{"formula": "an O vacancy near the interface of amorphous Al2O3 on bixbyite In2O3(001)", "case": "4.0 Å into the amorphous Al2O3 from interface 1, at a site bonded to 3 Al", "xc": "HSE06", "remark": "one site in one model; one charge is only metastable; this method missed its lab check; includes rebonding", "vertical level above valence band of bixbyite In2O3 (charge 0 to +1) [eV]": 1.45, "lattice relaxation energy following the vertical 0 → +1 transition [eV]": 1.61, "ΔQ = (Σ mi ΔR_i²)^½ between charge states +1 and 0 [amu^½ Å]": 3.5}
{"formula": "4H-SiC", "sg": "P63mc", "case": "C on Si's site next to interstitial C, 4H polytype, charge -1, spin 1/2, on the quasi-cubic site of Si, about Cs symmetry, nucleus: C with 3 C at 1.43 to 1.58 Å, part of the defect, 1.43 Å from the atom with the most spin", "xc": "PBEsol on HSE06 geometries", "A_iso(¹³C) [MHz]": -10.5, "¹³C anisotropic hyperfine parameter b (A∥ = a + 2b) [MHz]": -0.73, "spin density integrated over the atom's Voronoi cell [electrons]": 0.004}
{"formula": "diamond(111), with one H on each top C atom", "case": "ordered monolayer of the alkene C14H28 (C-H* + R-CH=CH2 → C-CH2CH2R*, R = dodecyl), 3.65 molecules per nm², 1 per cell", "xc": "rev-vdW-DF2", "remark": "this kind of calculation missed its lab check", "height of the monolayer's topmost atom above that of the uncoated surface, excluding hydrogen atoms [angstrom]": 12.6}
{"formula": "gaseous Te(iPr)Cl", "case": "name: chloro(isopropyl)tellurium", "xc": "G0W0@ωB97X-D3(BJ)//ωB97X-D3(BJ)", "negative of the energy of occupied level 1 relative to vacuum, counted from the highest, degenerate levels grouped [eV]": 8.1}
{"formula": "P-4m2 phase of GaAlAs2 in which silicon substitutes for 12.5% of the gallium atoms (1.4×10²¹ dopants per cm³)", "case": "non-SOC calculation, ordered alloy host at its undoped r2SCAN lattice constants, periodic neutral impurity array", "xc": "LAK on r2SCAN geometries", "remark": "the same calculation in HSE06 missed its lab check", "absorption-edge blueshift of the pristine host in the rigid-band approximation (RBA) at equivalent electron doping [eV]": 0.372, "electron effective mass from the plasma frequency (undoped host, rigid bands, same n) [m₀]": 0.386, "unscreened plasma energy of the undoped host in the rigid-band approximation at the same electron concentration [eV]": 2.21}
{"formula": "clean GaN(10-10)", "case": "C atom (in C4H13N2Si; bonded to 3 H and N; C-N 1.45 Å; one of 2 alike) of reacted SiH(NMe2)3 (split into C4H13N2Si (on Ga and N) and C2H6N (on Ga)), adsorbed at a surface density of 1.01 × 10¹⁴ per cm²", "xc": "PBEsol ΔSCF on r2SCAN+rVV10 geometries", "remark": "its lab check passed, but had no case like this; other products may be lower", "binding energy Eb of the carbon 1s level with respect to the vacuum level of the surface without adsorbates (calibrated to one measured line) [eV]": 290.64}
{"formula": "amorphous oxide of In and Zn in the atomic ratio 1:3", "case": "Zn atom (bonded to 5 O; 3.37 Å from the defect) at interstitial H (charge -1; as H on metal; nearest metals Zn at 1.6 Å, Zn at 1.7 Å, Zn at 2.0 Å, Zn at 2.6 Å and Zn at 3.4 Å)", "xc": "r2SCAN", "remark": "not checked against measurements; a learned potential made the glass; usually not the lowest form at this charge; without the cell's charged background, about 0.2 eV higher per unit of positive charge; with the core hole its sign may differ", "Zn 1s binding energy shift in the initial-state approximation, relative to the Zn mean in the pristine film [eV]": -0.34, "defect-induced initial-state shift in the Zn 1s binding energy of the same atom [eV]": -0.14}
{"formula": "hexagonal lanthanum oxide", "sg": "P-3m1", "case": "Ni_La center, total magnetic moment 3 μB for q = 0 and 2 μB for q = -1", "xc": "DD-r2SCAN", "ΔQ in the one-dimensional configuration coordinate diagram (0/-1) [amu^½ Å]": 2.35, "maximum atomic displacement between charge states 0 and -1 [angstrom]": 0.21}